{"compound": "Te3Se5", "space_group": "No. 221", "method": "GGA-PBEsol", "remark": "doubtful: the cell and its end members may not have kept one structure", "ΔH_mix from the Pm-3m end members Te and Se [meV/atom]": -4.853}